DFT results

Mg$_3$Zn$_3$SSe$_2$Te$_3$ (space group #6) | DFT (PBEsol) (remark: doubtful) | mean electronic dielectric constant ε$_∞$ 6.591 | isotropically averaged refractive index n(λ → ∞) 2.567
ordered In$_{0.2}$Al$_{0.8}$P$_{0.2}$As$_{0.8}$ (space group #160), -0.75% axial strain in the [0001] direction | DFT (PBEsol) (remark: doubtful) | mean electronic dielectric constant ε$_∞$ 9.979 | isotropically averaged refractive index n(λ → ∞) 3.159
CsAgOsO$_4$ (space group #82), cell parameters taken from CsNaOsO$_4$ | r2SCAN+D3(BJ) (remark: doubtful) | mean electronic dielectric constant ε$_∞$ 3.504 | isotropically averaged refractive index n(λ → ∞) 1.872
rock-salt CaO (space group #225) | r2SCAN+D4 | mean electronic dielectric constant ε$_∞$ 3.526 | isotropically averaged refractive index n(λ → ∞) 1.878 | n$_e$ − n$_o$ 0.000; vs experimental value: electronic permittivity = 3.33 (rocksalt), refractive index = 1.838 (cubic, at 589 nm, 298 K)
Ag$_2$AuTlTiO$_4$ (space group #111) | DFT (PBEsol) (remark: doubtful) | mean electronic dielectric constant ε$_∞$ 5.600 | isotropically averaged refractive index n(λ → ∞) 2.366
CaPdP2O6 (space group R3) | DFT (PBEsol) (remark: doubtful) | mean electronic dielectric constant ε$_∞$ 3.348 | isotropically averaged refractive index n(λ → ∞) 1.830
InSiO$_3$ (space group #162) | DFT (PBEsol) | mean electronic dielectric constant ε$_∞$ 3.822 | isotropically averaged refractive index n(λ → ∞) 1.955 | n$_e$ − n$_o$ 0.069
CsNaSeF6 (space group P312, trigonal), ε_biax = +2% in the (0001) plane | r2SCAN+D3(BJ)-ATM | mean electronic dielectric constant ε$_∞$ 2.065 | isotropically averaged refractive index n(λ → ∞) 1.437 | n$_e$ − n$_o$ -0.008
SbTeS (space group #12) | DFT (PBEsol) (remark: doubtful) | mean electronic dielectric constant ε$_∞$ 17.52 | isotropically averaged refractive index n(λ → ∞) 4.186
ordered Mg$_{0.25}$Hg$_{0.25}$Zn$_{0.5}$Se (space group #121) | DFT (PBEsol) (remark: doubtful) | mean electronic dielectric constant ε$_∞$ 7.654 | isotropically averaged refractive index n(λ → ∞) 2.767
ordered Al$_{0.5}$Ga$_{0.5}$O (space group #44) | r2SCAN+D3(BJ)-ATM | mean electronic dielectric constant ε$_∞$ 4.035 | isotropically averaged refractive index n(λ → ∞) 2.009
Sc$_2$AsPSe$_8$ (space group #1) | r2SCAN+D3(BJ) (remark: doubtful) | mean electronic dielectric constant ε$_∞$ 10.24 | isotropically averaged refractive index n(λ → ∞) 3.199
YNaS2 (space group P2/m) | DFT (PBEsol) | mean electronic dielectric constant ε$_∞$ 5.169 | isotropically averaged refractive index n(λ → ∞) 2.273
La2HfZrN2O4 (space group C2) | DFT (PBEsol) | mean electronic dielectric constant ε$_∞$ 6.552 | isotropically averaged refractive index n(λ → ∞) 2.560
BaO (space group #186) | EV93 | mean electronic dielectric constant ε$_∞$ 3.685 | isotropically averaged refractive index n(λ → ∞) 1.919 | n$_e$ − n$_o$ 0.022; vs experimental value: BaO (Fm-3m): refractive index = 1.98 (at 589 nm, made by fusion); BaO (rocksalt, Fm-3m): electronic permittivity = 3.83
LiTaTe$_2$ (space group #194) | DFT (PBEsol) (remark: doubtful) | mean electronic dielectric constant ε$_∞$ 15.41 | isotropically averaged refractive index n(λ → ∞) 3.926